DFT (r2SCAN) predicts that an O atom (bonded to 2 In, 1 Ga and 1 Zn; to 1 In, 1 Ga and 1 Zn without the defect; 3.88 Å from the defect) at an O vacancy (charge +2; the missing O was bonded to 2 In and 2 Zn; nearest metals Zn at 1.6 Å, Zn at 1.9 Å, In at 2.5 Å, In at 2.6 Å and Ga at 3.0 Å) in a-InGaZnO₄ model prepared by cooling at 270 K/ps (remark: not checked against measurements; a learned potential made the glass; includes a lasting rearrangement of the glass; without the cell's charged background, about 0.2 eV higher per unit of positive charge; with the core hole its sign may differ) has an O 1s binding energy shift in the initial-state approximation, relative to the O mean in the pristine film of -0.04 eV and a defect-induced initial-state shift in the O 1s binding energy of the same atom of 0.18 eV.